At the r2SCAN meta-GGA level, Ca₆AuIn₂ (P4₂/mnm) shows a modulus of elasticity in shear of 21 GPa and a Young's modulus of 52 GPa.
According to r2SCAN meta-GGA, Sr₆Nb₇O₂₁ (R3̄) has a modulus of elasticity in shear of 100 GPa and a Young's modulus of 256 GPa.